* Rb4Au2O in C2/m: r²SCAN+D3(BJ) average electron effective mass 0.61 m0
* CoAgAl2 in Fm-3m: PBEsol+DMFT largest long-lived d-shell local moment in the paramagnetic state 0.334 Bohr magnetons, maximum instantaneous local moment of a d shell 1.348 Bohr magnetons, quasiparticle mass renormalisation 1.480
* Ti3Cu4Ge2 in P-62m, (10-10) surface, 21.2 Å film: HISS WF 3.6 eV
* Co3Pt4Cu in P4/mmm, (110) surface plane, film thickness 7.6 Å: HSE (remark: doubtful: the cells may be in different spin or electronic states, so their differences needn't come from the stated change) electronic density of states near the Fermi level (within about 0.2 eV) 0.320 states/eV per atom, spin polarization near the Fermi level -27.15 %, maximum atom-resolved spin moment 2.583 Bohr magnetons
* Pt3B in P6_322, P_B defect, on 1 of 6 sublattice sites: optPBE-vdW (remark: doubtful) ΔE_sub 0.2 eV
* InGaBAs3 in P1: HSE calculated largest gap near EF 0.614 eV, calculated E_gap (HOMO-LUMO) 0.614 eV
* tetragonal SrHfO3 in I4/mcm, Ru_Hf defect, on 1 of 6 sublattice sites: r²SCAN+rVV10 total magnetic moment per cell 2 Bohr magnetons, maximum atom-resolved spin moment 1.270 Bohr magnetons
* Au3Al2 in R-3m, neutral Au interstitial, 35-atom cell: optB88-vdW electronic density of states near the Fermi level (within about 0.4 eV) 0.309 states/eV per atom